DFT-PBEsol run on CaAc3 [P63/mmc] finished: bulk modulus B = 25 GPa
derived from a search for surface states (r2SCAN) run on ZnBeO2 [Pna21] (remark: may differ on a face or cut of like energy) finished: bulk bandgap retention at the surface with a semilocal functional = 93 %
rev-vdW-DF2 run on ScSeBr [Pmmn] finished: enthalpy of formation = -1.8 eV atom⁻¹
DFT-r2SCAN run on ZnAl2Se4 [I-4], neutral Al vacancy (V_Al) finished: vacancy-induced change in total magnetic moment = 1 μB